With r2SCAN+rVV10, we obtain for a neutral Cd atom on Ga's site in clean GaAs(111)A-2×2 (1.66 nm² cell) (remark: this method missed its lab check) an E_seg (atomic layer 5 → 1, negative = favorable) of -0.55 eV and a segregation energy from the fifth to the third atomic layer (negative if favorable) of -0.29 eV.